Computed values

crystal & space group & case & theory & remark & result \\
\hline
Ge(110) with adsorbed H covering the rest of the surface & - & gain peak (mostly the Ge-H stretch of GeH bonded to three Ge) in the infrared difference spectrum (after less before, reacting groups only, field normal to the surface, 20 cm-1 line width) of the step SiH3CH3(g) → SiH2CH3* + H* (at two bonded surface atoms (bare Ge and bare Ge)), A$_{cell}$ = 1.4 nm² & r2SCAN+rVV10 & the product may have lower forms & harmonic normal-mode frequency 2038 1/cm \\
fully passivated Si(100)-2×1 with one OH on each dimer atom along one side of the row and one H on each along the other & - & band of the symmetric C-H stretch of CH3 bonded to Si (3 modes per cell) at the reacting site after the step O-H* + SiMe3(NMe2) → O-SiMe3* + HNMe2, A$_{cell}$ = 1.2 nm² & r2SCAN+rVV10 & the product may have lower forms & mean harmonic wavenumber weighted by IR intensity 3012 1/cm; band position with Morse anharmonic correction 2885 1/cm; harmonic freq. (deuterated, H → D) 2164 1/cm \\
(0001)-oriented β-Si$_{3}$N$_{4}$ with 6.0 NH$_{2}$ and 6.0 NH surface species per nm² & - & band of the antisymmetric N-H stretch of weakly hydrogen-bonded NH2 bonded to Si (5 modes per cell) at the reacting site before the step N-H* + Hf(NEtMe)4 → N-Hf(NEtMe)3* + HNEtMe, A$_{cell}$ = 1.5 nm² & DFT (PBEsol) & such values missed their lab check in r2SCAN+rVV10 & mean harmonic wavenumber weighted by IR intensity 3509 1/cm \\
a-SiO$_{2}$ surface at a coverage of 4.1 OH/nm² & - & band of the scissor of CH2 bonded to C and N (mixed with the antisymmetric deformation of CH3 bonded to N; the higher in wavenumber of 2 such; one mode per cell) at the reacting site before the step O-H* + O-Hf(NEtMe)3* → (O)2Hf(NEtMe)2* + HNEtMe (earlier: Hf(NEtMe)4 binds at O-H and loses NEtMe as HNEtMe), A$_{cell}$ = 1.5 nm² & r2SCAN+rVV10 & such values missed their lab check in r2SCAN+rVV10; one small patch, and a learned potential made the glass & harmonic normal-mode frequency 1510 1/cm; harmonic freq. (deuterated, H → D) 1104 1/cm \\
clean GaN(0001)-2×2 with Ga adatoms & - & band of the symmetric stretch of H bonded to two Ga (mixed with the antisymmetric stretch of H bonded to two Ga; one mode per cell) at the reacting site after the step H2(g) → H* + H* (at an adatom and the nearest rest atom (bare Ga and bare Ga)), A$_{cell}$ = 1.0 nm² & DFT (PBEsol) & the product may have lower forms & harmonic normal-mode frequency 1026 1/cm \\
bare (0001)-oriented Ru & - & band of the umbrella of CH3 bonded to N (mixed with the antisymmetric deformation of CH3 bonded to N; 2 modes per cell) at the reacting site before the step NMe2* + H* → HNMe2 (earlier: HNMe2 dissociates at a bond to H), A$_{cell}$ = 1.0 nm² & rev-vdW-DF2 & such values missed their lab check in r2SCAN+rVV10 & mean harmonic wavenumber weighted by IR intensity 1402 1/cm \\
2H-WS2 & P63/mmc & interstitial H, 2H polytype, at the measured lattice, charge -1, Cs symmetry, local vibrational mode: the highest of 4, mainly a stretch of S-H & r2SCAN meta-GGA & rough, as the stretch pulls hard on its neighbours & mode frequency (harmonic) 1520 1/cm; harmonic frequency with the defect's H replaced by D 1084 1/cm \\
hydroxylated (0001) surface of α-Al$_{2}$O$_{3}$ at a bridging OH coverage of 15.3 nm⁻² & - & band of the symmetric C-H stretch of CH3 bonded to Si (3 modes per cell) at the reacting site after the step O-H* + SiMe3Cl → O-SiMe3* + HCl, A$_{cell}$ = 1.4 nm² & r2SCAN+rVV10 & such values missed their lab check in r2SCAN+rVV10; the product may have lower forms & mean harmonic wavenumber weighted by IR intensity 3003 1/cm; band position with Morse anharmonic correction 2875 1/cm; harmonic freq. (deuterated, H → D) 2157 1/cm \\